First-principles data

V4CdO10 (Amm2) / DFT-r2SCAN / density of states within about 0.4 eV of the Fermi level 0.207 states/eV per atom / spin polarisation near the Fermi level 88.00 % / largest spin moment on one atom 0.699 μB
orthorhombic ordered Hf$_{0.75}$Ti$_{0.25}$TaSi (Amm2), -1% uniaxial strain parallel to [010] / DFT-PBEsol / density of states within about 0.4 eV of the Fermi level 0.502 states/eV per atom / energy relative to the unstrained cell 1.961 meV/atom / uniaxial stress, positive in tension -3.631 GPa
orthorhombic Nb$_5$TaP$_6$ (Amm2), -3% biaxial strain parallel to (100), zero out-of-plane strain / DFT-r2SCAN / density of states within about 0.4 eV of the Fermi level 0.240 states/eV per atom / energy relative to the unstrained cell 39.01 meV/atom / mean in-plane stress, positive in tension -13.68 GPa
orthorhombic ordered Si$_4$Sn$_{0.5}$Ge$_{2.5}$C (Fmm2) / WC / density of states within about 0.4 eV of the Fermi level 0.137 states/eV per atom
orthorhombic Sb$_2$O$_5$ (Pbam) / WC / density of states within about 0.4 eV of the Fermi level 0.105 states/eV per atom
tetragonal ordered YAl$_{1.5}$Ga$_{0.5}$N$_3$ (P4mm), pressure: 5 GPa / DFT-PBEsol / density of states within about 0.4 eV of the Fermi level 0.057 states/eV per atom
Hf3Zr2VN6 (P3m1), +2% biaxial strain in the (0001) plane / r²SCAN+D3(BJ) / density of states within about 0.4 eV of the Fermi level 0.420 states/eV per atom / energy relative to the unstrained cell 16.61 meV/atom / mean in-plane stress, positive in tension 11.32 GPa
rhombohedral BiCrSe$_2$ (R$\bar{3}$m) / DFT-PBEsol / density of states within about 0.4 eV of the Fermi level 0.354 states/eV per atom / highest zone-centre vibration of the computed cell 280.5 cm⁻¹ / largest spin moment on one atom 2.773 μB